Simulation summary

| compound | system | functional | remark | ¹¹⁵In quadrupolar coupling constant C_Q [MHz] |
|---|---|---|---|---|
| amorphous 10:1:1 indium-gallium-zinc oxide | In atom (bonded to 6 O; 3.60 Å from the defect) at an O vacancy holding one H (charge +1; as H on metal; the missing O was bonded to 3 In; nearest metals In at 1.9 Å, In at 2.2 Å, In at 2.8 Å, In at 3.3 Å and In at 3.6 Å) | HSE06 on r²SCAN geometries | such values missed their lab check, which had only other elements; a learned potential made the glass | 219 |